According to WC, WRe3Se2Te6 (P3m1) has a magnetization M of 0.06 μB per atom.

At the PBE level, MnRu15Al4 (P4/mmm) shows a magnetization M of 0.06 μB per atom.